Pca2₁ ZrO2 with 6.25% Er on cation sites, compensated by vacancies on 1.56% of O sites (zero stress, one Zr30Er2O63 SQS supercell, coherent switching path through the t-phase) was studied in HSE06 on r²SCAN+rVV10 geometries (remark: 4f levels left out), where its theoretical band-gap energy (at the transition state) equals 5.18 eV. wurtzite-structure AlN with 29.2% of its cation sites occupied by Sc (zero pressure, one Al34Sc14N48 SQS) was studied in HSE06 on r²SCAN+rVV10 geometries (remark: this method missed its lab check), where its theoretical band-gap energy (counting any defect levels) equals 4.66 eV. Within r²SCAN+rVV10, anatase TiO2 with 1 Ti replaced by Ge in a supercell of 16 formula units (space group P-4m2, zero stress) (remark: not checked against measurements) is found to have a theoretical band-gap energy of 2.51 eV. Ti-substituted Pbca ZrO2 (antipolar orthorhombic), Ti/(all cations) = 37.5% (zero pressure, one Zr20Ti12O64 SQS) was studied in DFT (LDA) (remark: not checked against measurements), where its theoretical band-gap energy (counting any defect levels) equals 2.50 eV. monoclinic (P21/c) HfO2 with Y on 6.25% of the cation sites and compensating vacancies on 1.56% of the O sites (clamped to the polar phase's (001) plane at +1% biaxial strain, in its own lowest orientation, one quasi-random Hf30Y2O63 cell) was studied in HSE06 on r²SCAN+rVV10 geometries (remark: not checked against measurements), where its theoretical band-gap energy (counting any defect levels) equals 5.16 eV. polar orthorhombic (Pca21) Hf0.5Zr0.5O2 with Te on 12.5% of the cation sites (stress-free, one quasi-random Hf14Zr14Te4O64 cell, uniform polarization reversal through the tetragonal structure) was studied in HSE06 on r²SCAN+rVV10 geometries (remark: the tetragonal structure is distorted), where its theoretical band-gap energy (at the transition state) equals 4.17 eV. Within HSE06 on r²SCAN+rVV10 geometries, B-doped layered hexagonal Al0.75Sc0.25N (8.33% of cation sites, layers held flat) (in-plane lattice fixed to that of wurtzite (0001) at -3% biaxial strain, one Al32Sc12B4N48 special quasirandom structure) (remark: this method missed its lab check) is found to have a theoretical band-gap energy (counting any defect levels) of 3.45 eV. wurtzite-structure Al0.75Sc0.25N with 16.7% of its cation sites occupied by La ((0001) epitaxial film, +2% biaxial strain, alloy modeled by one Al28Sc12La8N48 SQS) was studied in HSE06 on r²SCAN+rVV10 geometries (remark: this method missed its lab check), where its theoretical band-gap energy (counting any defect levels) equals 3.28 eV.